Q: What does r2SCAN meta-GGA give for VFe2NiPt2 in I4mm (remark: doubtful: it includes the strain energy of another functional's geometry)?
A: The ΔH_mix relative to VFe2Pt3 (P4/mmm) and VFe2Ni3 (P4/mmm) is -8.292 meV per atom.